cubic indium sesquioxide, N_O-Ge_In, charge +3, spin 1/2, on the In site with 6 O at a mean 2.19 Å, about C1 symmetry, nucleus: In with 5 O at 2.12 to 2.15 Å, 2.88 Å from the atom with the most spin
functional: PBEsol on HSE06 geometries
quadrupole coupling eQVzz/h of ¹¹⁵In: 223 MHz
net spin on the atom (in its Voronoi cell): 0.003 electrons

InGaZnO4 (P2/m), Mn on Ga's site, Ga and Zn ordered in rows, charge 0, spin 2, about Cs symmetry, nucleus: In with 6 O at 2.14 to 2.25 Å, 3.63 Å from the atom with the most spin, mean of 2 alike
functional: HSE06 hybrid DFT
remark: the sign means little, as η is near 1
quadrupole coupling eQVzz/h of ¹¹⁵In: -160 MHz
field-gradient asymmetry η: 0.98